DFT results

Co$_2$PtPd [P4/mmm] / HSE06 hybrid DFT / net magnetization 1.23 μ_B/atom
CoIr$_2$Pd$_3$ [R32] / r2SCAN meta-GGA / net magnetization 0.70 μ_B/atom
MoCo$_2$Al [Fm-3m], up-down-up-down spin configuration / WC / net magnetization 0.00 μ_B/atom
WAgCoCu [F-43m] / HSE06 hybrid DFT (remark: doubtful) / net magnetization 0.39 μ_B/atom
MoPO5 [C2/c, monoclinic], pressurized to 8 GPa / r2SCAN meta-GGA / net magnetization 0.14 μ_B/atom
rock-salt CoO [Fm-3m], +0.8% biaxial strain in the (110) plane / LAK (remark: not the ground state) / net magnetization 1.50 μ_B/atom
VPt$_2$Se$_3$Te$_3$ [Cm] / HSE06 hybrid DFT / net magnetization 0.21 μ_B/atom
FeS$_2$I [C2/m], (001)-plane biaxial strain: +4.5% / HSE06 hybrid DFT / net magnetization 0.00 μ_B/atom
Fe$_8$Co$_4$SnGe$_3$ [P-43m] / GGA-PBEsol / net magnetization 1.26 μ_B/atom
CrWMn2Rh12 [I4/mmm] / GGA-PBEsol / net magnetization 0.42 μ_B/atom
InMn$_4$NiSe$_8$ [F-43m] / vdW-DF2 (remark: doubtful) / net magnetization 1.06 μ_B/atom
Gd2MoO2 [I4/mmm], -1% uniaxial strain along [001] / r2SCAN meta-GGA / net magnetization 3.60 μ_B/atom